Computed values

trigonal GeBi2Sb2Te7 in P-3m1, +2% (0001) biaxial strain by LDA -> E(ε) − E(0) 5.824 meV atom⁻¹, mean in-plane stress σ_∥ (positive = tensile) 1.467 GPa
thortveitite-type Y2Si2O7, +1.5% (100) biaxial strain by GGA-PBEsol -> E(ε) − E(0) 3.145 meV atom⁻¹, mean in-plane stress σ_∥ (positive = tensile) 2.816 GPa
α-HFeO2, +3% (010) biaxial strain, out-of-plane dimension fixed by SevenNet-0 (machine-learned potential) -> E(ε) − E(0) 11.54 meV atom⁻¹, mean in-plane stress σ_∥ (positive = tensile) 6.346 GPa
tetragonal K2TaNbO6 in P4mm, uniaxial strain ε = -1.5% along [100] by PET-MAD-S 1.6 (machine-learned potential) -> E(ε) − E(0) 2.719 meV atom⁻¹, stress along the uniaxial loading direction (positive for tension) -4.502 GPa
tetragonal TiAl in P4/nmm, uniaxial strain ε = +3% along [110] by PET-MAD-S 1.6 (machine-learned potential) (remark: doubtful: it relaxed to a cell whose proportions differ from the given one's by over 8%) -> E(ε) − E(0) 3.574 meV atom⁻¹, stress along the uniaxial loading direction (positive for tension) 2.059 GPa
cubic Rb2SnBr6, +3% (110) biaxial strain by r²SCAN -> E(ε) − E(0) 4.365 meV atom⁻¹, mean in-plane stress σ_∥ (positive = tensile) 0.674 GPa
hcp Mg in P63/mmc, -0.8% biaxial strain in the (11-20) plane by PET-OMAD-S (machine-learned potential) -> E(ε) − E(0) 0.623 meV atom⁻¹, mean in-plane stress σ_∥ (positive = tensile) -0.554 GPa
cubic CoNi3Si8 in Pm-3m, +1% (001) biaxial strain by r²SCAN -> E(ε) − E(0) 1.709 meV atom⁻¹, mean in-plane stress σ_∥ (positive = tensile) 2.316 GPa
cubic NbC, -0.8% (001) biaxial strain by MEAM (force field) -> E(ε) − E(0) 2.848 meV atom⁻¹, mean in-plane stress σ_∥ (positive = tensile) -4.893 GPa
monoclinic ordered Si0.375Ge0.625 in Cm, +0.5% (001) biaxial strain by GGA-PBEsol -> E(ε) − E(0) 0.523 meV atom⁻¹, mean in-plane stress σ_∥ (positive = tensile) 0.795 GPa
SiGe in Cm, +1% biaxial strain in the (001) plane by GFN1-xTB (tight binding) -> E(ε) − E(0) 2.196 meV atom⁻¹, mean in-plane stress σ_∥ (positive = tensile) 1.490 GPa
monoclinic ordered Sn0.25Ge0.75Te in C2/m, uniaxial strain ε = -2.4% along [100] by LDA -> E(ε) − E(0) 3.291 meV atom⁻¹, stress along the uniaxial loading direction (positive for tension) -1.638 GPa
Ge2SnSiO8 in P1, -0.75% biaxial strain in the (001) plane by MACE-MPA-0 (machine-learned potential) -> E(ε) − E(0) 0.380 meV atom⁻¹, mean in-plane stress σ_∥ (positive = tensile) -0.450 GPa
orthorhombic Cs2LiVO4 in Cmc2_1, +1% (001) biaxial strain by SevenNet-l3i5 (machine-learned potential) -> E(ε) − E(0) 0.666 meV atom⁻¹, mean in-plane stress σ_∥ (positive = tensile) 0.520 GPa
rhombohedral ScGaO3 in R3c, +1% (0001) biaxial strain by GGA-PBEsol -> E(ε) − E(0) 2.616 meV atom⁻¹, mean in-plane stress σ_∥ (positive = tensile) 3.856 GPa
rhombohedral ScBi2FeO6 in R3, +2% (0001) biaxial strain by PET-OMat-S (machine-learned potential) (remark: not the ground state) -> E(ε) − E(0) 8.965 meV atom⁻¹, mean in-plane stress σ_∥ (positive = tensile) 5.106 GPa
monoclinic CrMoN2 in Cm, -1.2% (100) biaxial strain by SevenNet-l3i5 (machine-learned potential) -> E(ε) − E(0) 4.560 meV atom⁻¹, mean in-plane stress σ_∥ (positive = tensile) -6.430 GPa
tetragonal YOCl in P4/nmm, +4.5% biaxial strain in the (110) plane by GGA-PBE -> E(ε) − E(0) 24.01 meV atom⁻¹, mean in-plane stress σ_∥ (positive = tensile) 4.503 GPa
hexagonal LiCo6P4 in P-6m2, +4.5% (10-10) biaxial strain by PET-OMAD-S (machine-learned potential) -> E(ε) − E(0) 46.09 meV atom⁻¹, mean in-plane stress σ_∥ (positive = tensile) 14.27 GPa
cubic Cs4SnS4 in P-43m, uniaxial strain ε = +1.5% along [110] by GGA-PBE -> E(ε) − E(0) 0.268 meV atom⁻¹, stress along the uniaxial loading direction (positive for tension) 0.166 GPa
BiSbI6, sheet, +2% uniaxial strain along a shortest lattice vector by GGA-PBE -> E(ε) − E(0) 0.725 meV atom⁻¹, uniaxial membrane stress (negative in compression) 0.190 N/m
monoclinic InCu7O4 in P2/m, uniaxial strain ε = -1.5% along [001] by GGA-PBE -> E(ε) − E(0) 0.368 meV atom⁻¹, stress along the uniaxial loading direction (positive for tension) -0.545 GPa
monoclinic ordered Cd0.5Zn0.5O in Cm, -1% (001) biaxial strain by GGA-PBE -> E(ε) − E(0) 1.136 meV atom⁻¹, mean in-plane stress σ_∥ (positive = tensile) -1.210 GPa
α-Si3N4, -3% (0001) biaxial strain by GFN1-xTB (tight binding) -> E(ε) − E(0) 22.79 meV atom⁻¹, mean in-plane stress σ_∥ (positive = tensile) -10.75 GPa